Q: What does DFT-PBE give for Cd3HgS2Se2 [Cm]?
A: The shortest interatomic distance d_min is 2.585 Å.

Task: estimate the DFT-PBE result for LuInO3 [C2/m].
Answer: shortest interatomic distance d_min 2.082 Å

Q: What does DFT-PBEsol give for ordered Al0.25Ga0.75N [Cm]?
A: The shortest interatomic distance d_min is 1.898 Å.

Task: estimate the DFT-PBE result for NbMoAs2 [P21/m].
Answer: shortest interatomic distance d_min 2.524 Å

Task: estimate the DFT-r2SCAN result for wolframite-type ScTaO4 [P2/c].
Answer: shortest interatomic distance d_min 1.891 Å

Task: estimate the DFT-PBEsol result for FeVSi2 [P21].
Answer: shortest interatomic distance d_min 2.230 Å

Q: What does DFT-PBEsol give for Ga3AlP2As2 [Cm]?
A: The shortest interatomic distance d_min is 2.357 Å.

Q: What does DFT-PBEsol give for ordered Hf0.5Zr0.5O2 [Pc]?
A: The shortest interatomic distance d_min is 2.031 Å.

Q: What does DFT-PBEsol give for SbPO4 [P21/m]?
A: The shortest interatomic distance d_min is 1.527 Å.

Task: estimate the DFT-r2SCAN result for GeSiO4 [P2/c].
Answer: shortest interatomic distance d_min 1.759 Å

Task: estimate the DFT-PBE result for W2MoSi6 [C2/m].
Answer: shortest interatomic distance d_min 2.600 Å

Task: estimate the DFT-PBE result for ordered Zr0.5Ti0.5S2 [P21/m].
Answer: shortest interatomic distance d_min 2.422 Å